First-principles data

SiO₂(101) (α-cristobalite, 4.9 single silanols/nm²), band of the Si-O stretch of OH bonded to Si (mixed with the bend of OH bonded to Si; motion of the slab's own bonds; 10 modes per cell) at the reacting site before the step O-H* + RuCpEt(CO)2 → O-Ru(C5H5)(CO)2* + C2H6, slab model with a cell area of 1.6 nm² by rev-vdW-DF2 (remark: such values missed their lab check in r2SCAN+rVV10) -> ω_harm (intensity-weighted mean) 902 cm⁻¹